DFT results

revPBE+D3(BJ) run on tetragonal silicon disulfide (space group I4̄2d, tetragonal) (remark: doubtful: it relaxed to a cell whose proportions differ from the given one's by over 8%) finished: frequency of the lowest Γ-point optical mode (negative values denote imaginary frequencies) = 142.8 1/cm
PET-OMat-S (machine-learned potential) run on Ni₂Pd₂GeSi (space group P6̄m2, hexagonal) finished: frequency of the lowest Γ-point optical mode (negative values denote imaginary frequencies) = 53.09 1/cm
GGA-PBEsol run on TiSnPb₂O₆ (space group Imm2, orthorhombic) finished: frequency of the lowest Γ-point optical mode (negative values denote imaginary frequencies) = -57.39 1/cm, mean electronic dielectric constant ε∞ = 6.626, isotropically averaged refractive index n(λ → ∞) = 2.574
MACE-MPA-0 (machine-learned potential) run on Al₃CuNiCo (space group Pm, monoclinic) finished: frequency of the lowest Γ-point optical mode (negative values denote imaginary frequencies) = 77.40 1/cm